Y₄GaAl₁₂ (space group Im-3m, #229) by DFT-r2SCAN → K_0 74 GPa
Ta₃Rh₂Pt₃ (space group Immm, #71) by DFT-r2SCAN → K_0 263 GPa